Computed values

In the lab, unstrained SrCl2 (cubic, Fm-3m) shows a density of 3.052 g/cm³ (298 K). With PBEsol, we obtain for fluorite-type SrCl2 (space group Fm-3m) (-1% biaxial strain in the (001) plane) a density ρ of 3.242 g cm⁻³, a ⟨d_NN⟩ of 2.976 Å, a distance from strontium to the closest atom in its first coordination shell of 2.976 Å, a maximum distance from Sr to its first-shell neighbors of 2.976 Å and a lattice strain Δd/d_0 of the (001) planes of 0.579 %.

Calculations on a two-dimensional crystal of ZnHgBr₄ with HSE06 yield a calculated energy band gap of 3.19 eV.

Calculations on monoclinic ZnPbS₂ (space group Cm, No. 8) ((010) plane strained biaxially by -0.75%) with PBEsol yield a V/N of 23.8 A^3/atom.

Calculations on hexagonal AlAg₃Na (space group P6/mmm, No. 191) with r2SCAN yield a V/N of 19.3 A^3/atom.

Calculations on tetragonal Mg₄PbP₂Bi₂ (space group P4/mmm, No. 123) with r2SCAN+D3(BJ) yield an electronic DOS in a window of about ±0.2 eV centered on the Fermi energy of 0.560 states/eV per atom.

With PBE, we obtain for a two-dimensional crystal of WTe₂ an average in-plane Young's modulus Y_2D of 87.29 N/m.

With PBEsol, we obtain for cubic HfO₂ a conduction-band effective mass of 0.80 m₀.

Calculations on beta-TaNO (space group P2₁/c, No. 14) (-3.6% uniaxial deformation along [001]) with r2SCAN yield a lowest optical phonon frequency at Γ (imaginary shown as negative) of 124.9 cm⁻¹.

With HSE06@PBE, we obtain for a sheet of Sb2Te3 (+1% biaxial strain in its plane) (remark: doubtful: the step to a band edge, which was taken from another method's bands, may not hold here) an IP of 5.10 eV.

Calculations on orthorhombic Co₂CaO₄ (space group Pnma, No. 62) with r2SCAN (remark: doubtful) yield a m_h* (harmonic average over directions) of 7.212 m₀.

Calculations on rhombohedral AlGaN₂ (space group R3m, No. 160) (+4.5% [112̄0]/[11̄00] shear strain) with PBEsol yield a ⟨d_NN⟩ of 1.899 Å, a distance from nitrogen to the closest atom in its first coordination shell of 1.888 Å and a maximum distance from N to its first-shell neighbors of 1.956 Å.

Calculations on cubic Nb₂CaSrO₆ (space group Fm3̄m, No. 225) with MACE-MPA-0 (machine-learned potential) yield a compression modulus of 182 GPa.

With PET-OMAD-S (machine-learned potential), we obtain for monoclinic Al₃In₅P₇As (space group Cm, No. 8) ((001) plane strained biaxially by -3%) a strain energy of 12.57 meV atom⁻¹ and an average in-plane normal stress (+ tensile, − compressive) of -2.942 GPa.

Calculations on AgCu7O4 (space group R-3m) (-4.5% uniaxial strain along [1-100], other dimensions held) with PBE yield a calculated energy band gap of 0.37 eV.

Calculations on trigonal Al₂GaN₃ (space group P3m1, No. 156) with PBEsol yield a density ρ of 4.254 g cm⁻³, a ⟨d_NN⟩ of 1.901 Å, a length of lattice vector a of 3.124 Å, a lattice parameter c of 7.652 Å and an avg. NN distance at the N site (4 neighbors) of 1.913 Å.

With PET-OMat-S (machine-learned potential), we obtain for orthorhombic Pb₂ScZr (space group Pmmm, No. 47) an isotropic shear modulus μ (Hill approximation) of 12.25 GPa, a Young's modulus (Voigt–Reuss–Hill average) of 34.58 GPa, a max. Γ phonon freq. (computed cell) of 203.8 cm⁻¹, a Poisson's ratio from the Hill-averaged bulk and shear moduli of 0.412, a polycrystalline longitudinal sound velocity of 2.954 km s⁻¹ and a polycrystalline transverse sound velocity of 1.143 km s⁻¹.

With PBEsol, we obtain for orthorhombic LiScSTe (space group Pmm2, No. 25) a formation enthalpy of -1.33 eV per atom.

With HSE03, we obtain for orthorhombic CaSO₄ (space group Pmn2₁, No. 31) a calculated E_g^dir of 8.023 eV.

Calculations on rhombohedral FeAgC₂O₆ (space group R3̄, No. 148) (-3% uniaxial deformation along [0001]) with PBE (remark: not the ground state) yield a lowest optical phonon frequency at Γ (imaginary shown as negative) of 100.1 cm⁻¹.

With r2SCAN, we obtain for a two-dimensional crystal of NbOS (biaxial strain ε_∥ = -2.4%) (remark: doubtful) an E_vac − E_F of 6.05 eV.

With HSE06@PBE, we obtain for orthorhombic Hf₂PbCaO₆ (space group Amm2, No. 38) (pressure: 10 GPa) a calculated E_g^dir of 4.096 eV.

With PBE, we obtain for rhombohedral Sn₂Co₃Se₂ (space group R3̄m, No. 166) (in the Co₃Sn₂S₂ lattice) a magnetic moment per atom of 0.11 Bohr magnetons per atom.

With r2SCAN, we obtain for cubic Cd₃Nb₂Sb₄ (space group P4̄3m, No. 215) an electronic DOS in a window of about ±0.2 eV centered on the Fermi energy of 0.747 states/eV per atom.

When Fe (Im-3m) is measured, the Young's modulus is 207 GPa (ingot iron). When Fe (bcc, Im-3m) is measured, the shear modulus is 83 GPa. With WC, we obtain for cubic Fe (space group Fm3̄m, No. 225) (remark: doubtful) an electronic DOS in a window of about ±0.2 eV centered on the Fermi energy of 1.652 states/eV per atom, a mean Fermi velocity ⟨v_F⟩ of 3.682 10⁵ m/s, an isotropic shear modulus μ (Hill approximation) of 188.7 GPa, a Young's modulus (Voigt–Reuss–Hill average) of 471.3 GPa, an elastic modulus C11 of 465.3 GPa and an elastic modulus C12 of 236.5 GPa.

Calculations on tetragonal SnCdO₂ (space group P4mm, No. 99) with PBE+D3(BJ) (remark: doubtful) yield a V/N of 17.0 A^3/atom.

In experiments on unstrained Li3N (P6/mmm), the band gap is 2.2 eV (300 K). Calculations on hexagonal Li₃N (space group P6/mmm, No. 191) ((0001) plane strained biaxially by +2%) with HSE06 yield a calculated energy band gap of 1.89 eV.

With LDA, we obtain for CdI2-type HfS₂ (+1.12% [11̄00]/[112̄0] shear strain) a strain energy of 0.519 meV atom⁻¹ and a stress in shear of 0.698 GPa.

With PBEsol, we obtain for hexagonal InTi₂C (space group P6₃/mmc, No. 194) (+0.75% uniaxial deformation along [112̄0]) a V/N of 14.7 A^3/atom.

Calculations on monoclinic SnGeSe₂ (space group Pm, No. 6) with LDA (remark: without LO-TO splitting) yield a highest optical phonon frequency at Γ of 142 cm⁻¹.

Measurements on In2ZnSe4 (I-4) find a band gap of 1.82 eV (defect chalcopyrite, photoelectric). With LDA, we obtain for defect chalcopyrite In₂ZnSe₄ a calculated energy band gap of 0.75 eV.

Calculations on trigonal TiNbTa₂N₄ (space group P3m1, No. 156) ((0001) plane strained biaxially by +1%) with WC yield an electronic DOS in a window of about ±0.4 eV centered on the Fermi energy of 0.316 states/eV per atom.

Calculations on a sheet of BiSbSeTe2 (+2% biaxial strain in its plane) with PBE yield an electron affinity χ of 4.76 eV.